crystal  symmetry  method  density of states N(E) averaged over approximately E_F ± 0.4 eV [states/eV per atom]
monoclinic Pt2SSe3  Pm, #6  LDA (VWN)  0.241